{"formula": "tetragonal tungsten nickel germanide WNi14Ge", "sg": "P4/mmm", "xc": "r²SCAN", "electrons per atom (filled shells, W 5d)": 5.0, "band centre from the Fermi level (filled shells, W 5d) [eV]": -3.80, "electrons per atom (filled shells, Ni 3d)": 8.8, "band centre from the Fermi level (filled shells, Ni 3d) [eV]": -2.25, "electrons per atom (filled shells, Ge 4s)": 1.5, "band centre from the Fermi level (filled shells, Ge 4s) [eV]": -10.24}
{"formula": "tetragonal Sr2Cu4GeAs3", "sg": "P-4m2", "xc": "r²SCAN", "electrons per atom (filled shells, Cu 3d)": 9.7, "band centre from the Fermi level (filled shells, Cu 3d) [eV]": -3.13, "electrons per atom (filled shells, Ge 4s)": 1.7, "band centre from the Fermi level (filled shells, Ge 4s) [eV]": -8.19, "electrons per atom (filled shells, Ge 4p)": 3.1, "band centre from the Fermi level (filled shells, Ge 4p) [eV]": -3.18}
{"formula": "rhombohedral lanthanum zirconium arsenide LaZrAs2", "sg": "R-3m", "xc": "r²SCAN", "electrons per atom (filled shells, La 5d)": 2.1, "electrons per atom (filled shells, La 4f)": 0.2, "band centre from the Fermi level (filled shells, La 4f) [eV]": -1.96, "electrons per atom (filled shells, Zr 4d)": 2.8, "band centre from the Fermi level (filled shells, Zr 4d) [eV]": -2.95, "electrons per atom (filled shells, As 4s)": 1.5}
{"formula": "hexagonal scandium zinc antimonide Sc6ZnSb2", "sg": "P-62m", "xc": "r²SCAN", "electrons per atom (filled shells, Sc 3d)": 1.9, "band centre from the Fermi level (filled shells, Sc 3d) [eV]": -1.52, "electrons per atom (filled shells, Zn 3d)": 9.9, "band centre from the Fermi level (filled shells, Zn 3d) [eV]": -7.11, "electrons per atom (filled shells, Sb 5s)": 1.6, "band centre from the Fermi level (filled shells, Sb 5s) [eV]": -10.20}
{"formula": "rhombohedral intermetallic Sc2HfCo9", "sg": "R-3m", "xc": "r²SCAN", "electrons per atom (filled shells, Sc 3d)": 2.0, "band centre from the Fermi level (filled shells, Sc 3d) [eV]": -2.31, "electrons per atom (filled shells, Hf 5d)": 3.1, "band centre from the Fermi level (filled shells, Hf 5d) [eV]": -2.80, "electrons per atom (filled shells, Co 3d)": 7.8, "band centre from the Fermi level (filled shells, Co 3d) [eV]": -2.72}
{"formula": "rhombohedral Li2SeCl6", "sg": "R-3", "xc": "r²SCAN+rVV10", "electrons per atom (filled shells, Se 4p)": 3.0, "electrons per atom (filled shells, Cl 3p)": 5.4, "band centre from the valence band top (filled shells, Cl 3p) [eV]": -1.58}
{"formula": "rhombohedral intermetallic Ni3Au2Sn2", "sg": "R-3m", "xc": "r²SCAN", "electrons per atom (filled shells, Ni 3d)": 9.0, "band centre from the Fermi level (filled shells, Ni 3d) [eV]": -1.73, "electrons per atom (filled shells, Au 5d)": 9.7, "band centre from the Fermi level (filled shells, Au 5d) [eV]": -4.73, "electrons per atom (filled shells, Sn 5s)": 1.5, "band centre from the Fermi level (filled shells, Sn 5s) [eV]": -8.31}
{"formula": "trigonal Cd3Te2S", "sg": "P3m1", "xc": "r²SCAN+rVV10", "electrons per atom (filled shells, Cd 4d)": 10, "band centre from the valence band top (filled shells, Cd 4d) [eV]": -8.45, "electrons per atom (filled shells, Te 5s)": 1.9, "band centre from the valence band top (filled shells, Te 5s) [eV]": -10.91, "electrons per atom (filled shells, Te 5p)": 5.1, "band centre from the valence band top (filled shells, Te 5p) [eV]": -2.11}
{"formula": "tetragonal lithium cerium yttrium fluoride Li2CeYF8", "sg": "I-4", "xc": "r²SCAN+U", "electrons per atom (filled shells, Ce 5d)": 0.9, "band centre from the valence band top (filled shells, Ce 5d) [eV]": -6.43, "electrons per atom (filled shells, Ce 4f)": 1.2, "band centre from the valence band top (filled shells, Ce 4f) [eV]": -0.33, "electrons per atom (filled shells, Y 4d)": 0.9, "band centre from the valence band top (filled shells, Y 4d) [eV]": -6.44}
{"formula": "monoclinic lanthanum platinum germanide La2PtGe", "sg": "P2_1/m", "xc": "r²SCAN", "electrons per atom (filled shells, La 5d)": 2.0, "band centre from the Fermi level (filled shells, La 5d) [eV]": -2.31, "electrons per atom (filled shells, La 4f)": 0.2, "band centre from the Fermi level (filled shells, La 4f) [eV]": -1.76, "electrons per atom (filled shells, Pt 5d)": 8.9, "band centre from the Fermi level (filled shells, Pt 5d) [eV]": -3.37}
{"formula": "triclinic gold indium antimonide Au8InSb2", "sg": "P-1", "xc": "r²SCAN", "electrons per atom (filled shells, Au 5d)": 9.7, "band centre from the Fermi level (filled shells, Au 5d) [eV]": -4.56, "electrons per atom (filled shells, In 5s)": 1.7, "band centre from the Fermi level (filled shells, In 5s) [eV]": -4.61, "electrons per atom (filled shells, In 5p)": 1.7, "band centre from the Fermi level (filled shells, In 5p) [eV]": -4.05}
{"formula": "hexagonal Sc3Ir3Ge2B", "sg": "P-62m", "xc": "r²SCAN", "electrons per atom (filled shells, Ge 4p)": 3.2, "band centre from the Fermi level (filled shells, Ge 4p) [eV]": -3.38, "electrons per atom (filled shells, B 2p)": 2.6, "band centre from the Fermi level (filled shells, B 2p) [eV]": -4.64}
{"formula": "monoclinic potassium osmium niobium oxide K2Os3NbO12", "sg": "C2", "xc": "r²SCAN", "electrons per atom (filled shells, O 2p)": 4.8, "band centre from the valence band top (filled shells, O 2p) [eV]": -4.23}
{"formula": "perovskite KZnF3", "sg": "Pm-3m", "xc": "r²SCAN", "electrons per atom (filled shells, K 3p)": 6.0, "band centre from the valence band top (filled shells, K 3p) [eV]": -10.81, "electrons per atom (filled shells, Zn 3d)": 10, "band centre from the valence band top (filled shells, Zn 3d) [eV]": -3.31, "electrons per atom (filled shells, F 2p)": 5.8, "band centre from the valence band top (filled shells, F 2p) [eV]": -2.76}
{"formula": "tetragonal nickel aluminum germanide Ni9AlGe2", "sg": "P4/mmm", "xc": "r²SCAN", "electrons per atom (filled shells, Ni 3d)": 8.9, "band centre from the Fermi level (filled shells, Ni 3d) [eV]": -2.03, "electrons per atom (filled shells, Al 3p)": 2.4, "band centre from the Fermi level (filled shells, Al 3p) [eV]": -4.36, "electrons per atom (filled shells, Ge 4s)": 1.5, "band centre from the Fermi level (filled shells, Ge 4s) [eV]": -9.74}
{"formula": "Sc5ON4", "sg": "Immm", "xc": "r²SCAN", "electrons per atom (filled shells, Sc 3d)": 1.5, "band centre from the Fermi level (filled shells, Sc 3d) [eV]": -4.13, "electrons per atom (filled shells, O 2p)": 5.0, "band centre from the Fermi level (filled shells, O 2p) [eV]": -6.43, "electrons per atom (filled shells, N 2p)": 4.3, "band centre from the Fermi level (filled shells, N 2p) [eV]": -4.11}
{"formula": "orthorhombic intermetallic YIrGa", "sg": "Pnma", "xc": "r²SCAN", "electrons per atom (filled shells, Y 4d)": 2.0, "band centre from the Fermi level (filled shells, Y 4d) [eV]": -2.71, "electrons per atom (filled shells, Ir 5d)": 8.1, "band centre from the Fermi level (filled shells, Ir 5d) [eV]": -2.56, "electrons per atom (filled shells, Ga 4s)": 1.2, "band centre from the Fermi level (filled shells, Ga 4s) [eV]": -6.93}
{"formula": "tetragonal intermetallic Y2Cu3GaAl4", "sg": "P-4m2", "xc": "r²SCAN", "electrons per atom (filled shells, Ga 4p)": 2.5, "band centre from the Fermi level (filled shells, Ga 4p) [eV]": -3.48, "electrons per atom (filled shells, Al 3p)": 2.4, "band centre from the Fermi level (filled shells, Al 3p) [eV]": -2.97}
{"formula": "CrNiIr2", "sg": "Pmmm", "xc": "r²SCAN", "electrons per atom (filled shells, Cr 3d)": 5.0, "band centre from the Fermi level (filled shells, Cr 3d) [eV]": -2.33, "electrons per atom (filled shells, Ni 3d)": 8.7, "band centre from the Fermi level (filled shells, Ni 3d) [eV]": -2.17, "electrons per atom (filled shells, Ir 5d)": 7.9, "band centre from the Fermi level (filled shells, Ir 5d) [eV]": -3.47}
{"formula": "triclinic PtSi3As2", "sg": "P1", "xc": "r²SCAN", "electrons per atom (filled shells, Pt 5d)": 8.8, "band centre from the valence band top (filled shells, Pt 5d) [eV]": -4.41, "electrons per atom (filled shells, Si 3p)": 2.6, "band centre from the valence band top (filled shells, Si 3p) [eV]": -4.01, "electrons per atom (filled shells, As 4s)": 1.6, "band centre from the valence band top (filled shells, As 4s) [eV]": -11.44}
{"formula": "orthorhombic intermetallic TaCoRhPd", "sg": "Pmmm", "xc": "r²SCAN", "electrons per atom (filled shells, Ta 5d)": 3.8, "band centre from the Fermi level (filled shells, Ta 5d) [eV]": -3.46, "electrons per atom (filled shells, Co 3d)": 7.8, "band centre from the Fermi level (filled shells, Co 3d) [eV]": -2.17, "electrons per atom (filled shells, Rh 4d)": 8.3, "band centre from the Fermi level (filled shells, Rh 4d) [eV]": -3.27}
{"formula": "rhombohedral barium strontium neptunium nitride BaSr2Np3N8", "sg": "R3m", "xc": "r²SCAN", "electrons per atom (filled shells, Ba 5p)": 5.9, "band centre from the valence band top (filled shells, Ba 5p) [eV]": -11.99, "electrons per atom (filled shells, Np 6d)": 1.9, "band centre from the valence band top (filled shells, Np 6d) [eV]": -2.76, "electrons per atom (filled shells, Np 5f)": 3.8, "band centre from the valence band top (filled shells, Np 5f) [eV]": -1.17}
{"formula": "monoclinic Ba6Pt2PI3", "sg": "C2/m", "xc": "r²SCAN+rVV10", "electrons per atom (filled shells, I 5p)": 5.7, "band centre from the Fermi level (filled shells, I 5p) [eV]": -4.97}
{"formula": "YPtCuSn2", "sg": "I-4m2", "xc": "r²SCAN", "electrons per atom (filled shells, Y 4d)": 2.1, "band centre from the Fermi level (filled shells, Y 4d) [eV]": -2.15, "electrons per atom (filled shells, Pt 5d)": 9.1, "band centre from the Fermi level (filled shells, Pt 5d) [eV]": -3.54, "electrons per atom (filled shells, Cu 3d)": 9.8, "band centre from the Fermi level (filled shells, Cu 3d) [eV]": -3.18}
{"formula": "Sr2MgPd4Si3", "sg": "P-4m2", "xc": "r²SCAN", "electrons per atom (filled shells, Pd 4d)": 9.4, "band centre from the Fermi level (filled shells, Pd 4d) [eV]": -3.69, "electrons per atom (filled shells, Si 3p)": 3.2, "band centre from the Fermi level (filled shells, Si 3p) [eV]": -2.99}
{"formula": "orthorhombic manganese cobalt germanide MnCoGe", "sg": "Pnma", "xc": "r²SCAN", "electrons per atom (filled shells, Ge 4p)": 3.3, "band centre from the Fermi level (filled shells, Ge 4p) [eV]": -4.19}
{"formula": "monoclinic silver americium fluoride Ag3AmF8", "sg": "C2/m", "xc": "r²SCAN", "electrons per atom (filled shells, Ag 4d)": 9.7, "band centre from the valence band top (filled shells, Ag 4d) [eV]": -1.53, "electrons per atom (filled shells, Am 6d)": 1.0, "band centre from the valence band top (filled shells, Am 6d) [eV]": -5.04, "electrons per atom (filled shells, Am 5f)": 5.8, "band centre from the valence band top (filled shells, Am 5f) [eV]": -1.74}
{"formula": "monoclinic potassium lead tantalum selenide KPbTaSe4", "sg": "P2_1/m", "xc": "r²SCAN+rVV10", "electrons per atom (filled shells, K 3p)": 6.0, "band centre from the valence band top (filled shells, K 3p) [eV]": -13.19, "electrons per atom (filled shells, Pb 6s)": 2.0, "band centre from the valence band top (filled shells, Pb 6s) [eV]": -6.90, "electrons per atom (filled shells, Pb 6p)": 1.5, "electrons per atom (filled shells, Ta 5d)": 3.7}
{"formula": "Ra2CdNpO6", "sg": "Fm-3m", "xc": "r²SCAN+U", "electrons per atom (filled shells, Cd 4d)": 9.9, "band centre from the valence band top (filled shells, Cd 4d) [eV]": -6.61, "electrons per atom (filled shells, Np 6d)": 1.8, "band centre from the valence band top (filled shells, Np 6d) [eV]": -3.24, "electrons per atom (filled shells, Np 5f)": 3.6, "band centre from the valence band top (filled shells, Np 5f) [eV]": -1.49}
{"formula": "orthorhombic intermetallic DyPdSn", "sg": "Pnma", "xc": "r²SCAN", "electrons per atom (filled shells, Dy 5d)": 2.0, "band centre from the Fermi level (filled shells, Dy 5d) [eV]": -2.37, "electrons per atom (filled shells, Pd 4d)": 9.3, "band centre from the Fermi level (filled shells, Pd 4d) [eV]": -3.37, "electrons per atom (filled shells, Sn 5s)": 1.3, "band centre from the Fermi level (filled shells, Sn 5s) [eV]": -7.83}
{"formula": "testibiopalladite (PdSbTe)", "xc": "r²SCAN", "electrons per atom (filled shells, Te 5s)": 1.8, "band centre from the Fermi level (filled shells, Te 5s) [eV]": -11.86, "electrons per atom (filled shells, Te 5p)": 4.2, "band centre from the Fermi level (filled shells, Te 5p) [eV]": -3.58}
{"formula": "YScO2S", "sg": "P21/m", "xc": "r²SCAN", "electrons per atom (filled shells, S 3p)": 4.9, "band centre from the valence band top (filled shells, S 3p) [eV]": -1.22}